Compound	Symmetry	Functional	Elastic stiffness c44 [GPa]	VRH Poisson's ratio	Polycrystalline longitudinal elastic wave velocity v_l [km/s]	Transverse wave speed c_T in a polycrystalline solid [km/s]	Debye characteristic temperature from elastic data [K]
NaLi₂WF₆	R-3	SevenNet-l3i5 (machine-learned potential)	11.47	0.343	3.705	1.811	257.7